When Cmcm Nb2B3(010) on Fm-3m BaF2(110) is calculated with r2SCAN+rVV10, the minimum atom–atom distance between film and substrate is 2.14 Å and the interface dipole potential step ΔV is 3.14 eV. When the In0.1875Al0.3125Ga0.5N/Ga0.9375Al0.0625N heterojunction on GaN(10−10) is calculated with HSE06 with spin–orbit coupling (remark: this method failed a lab check: barrier for holes), the VBO (In0.1875Al0.3125Ga0.5N − Ga0.9375Al0.0625N) is -0.0728 eV. When a film of K (110) [Im-3m] on Bi2Se3O10 (11-1) [C2/c], coincidence cell 2 is calculated with r2SCAN+rVV10 with HSE06 band edges (remark: this method failed a lab check: a barrier's change between two metals on one substrate), the n-type barrier height is 0.282 eV and the p-type barrier height is 4.41 eV. When the GaAs/Al0.125Ga0.875As0.875P0.125 heterojunction on GaAs(001) is calculated with HSE06 with spin–orbit coupling, the CBO (Al0.125Ga0.875As0.875P0.125 − GaAs) is 0.127 eV, the VBO (GaAs − Al0.125Ga0.875As0.875P0.125) is 0.108 eV, the calculated Eg(GaAs) is 1.30 eV and the calculated Eg(Al0.125Ga0.875As0.875P0.125) is 1.54 eV. When Pm-3m ZrRu(110) on Cmcm Hf3AlN(010) is calculated with r2SCAN+rVV10, the work per unit area to separate the interface into two free surfaces is 4.59 J/m², the minimum atom–atom distance between film and substrate is 2.85 Å and the contact potential Vc is 0.0521 eV. When the In (101) [I4/mmm]/Zr (10-11) [P6_3/mmc] interface, coincidence cell 2 is calculated with r2SCAN+rVV10, the work per unit area to separate the interface into two free surfaces is 2.82 J/m², the minimum atom–atom distance between film and substrate is 3.11 Å and the contact potential Vc is 0.0970 eV. We ran r2SCAN+rVV10 on the Ag (100) [Fm-3m]/NaMgAs (001) [P4/nmm] interface and found that its minimum atom–atom distance between film and substrate is 2.68 Å and its interface dipole potential step ΔV is 2.19 eV. We ran r2SCAN+rVV10 on the MoTe2 (0001) [P6_3/mmc]/LiTa3O8 (11-1) [C2/c] interface and found that its work per unit area to separate the interface into two free surfaces is 0.328 J/m², its minimum atom–atom distance between film and substrate is 3.01 Å and its interface dipole potential step ΔV is -0.0630 eV. When the LaNi2 (111) [Fd-3m]/InSb (111)A [F-43m] interface is calculated with r2SCAN+rVV10 (remark: this method failed a lab check: work of separation), the work per unit area to separate the interface into two free surfaces is 2.18 J/m². When the KErS2 (10-14) [R-3m]/BaSnO3 (100) [Pm-3m] interface is calculated with r2SCAN+rVV10, the work per unit area to separate the interface into two free surfaces is 2.06 J/m², the minimum atom–atom distance between film and substrate is 2.42 Å and the interface dipole potential step ΔV is 0.476 eV. When the Ti2AlC/AlGaSb2 (110) interface is calculated with r2SCAN with HSE06 band edges (remark: this method failed a lab check: a barrier's change between two contacts on one III–V crystal; this method failed a lab check: a barrier's change between two nitrides or other such compounds on Si or Ge), the n-type barrier height is 0.212 eV and the p-type barrier height is 0.636 eV. When the Ta3N5 (110) [Cmcm]/GaN (11-20) [P6_3mc] heterojunction is calculated with r2SCAN+rVV10 with HSE06 band edges, the VBO (Ta3N5 − GaN) is -0.138 eV and the CBO (Ta3N5 − GaN) is -1.10 eV.